First-principles data

Within DFT-PBEsol, Cl_Se in Cu2HgSnS2Se2 (Fmm2, no. 42) (12.5% Cl) (remark: doubtful: the moment doesn't fit the electron count, so bands are partly filled on this k-mesh) is found to have a net spin moment of the cell of 0.809 μB and a largest spin moment on one atom of 0.090 μB.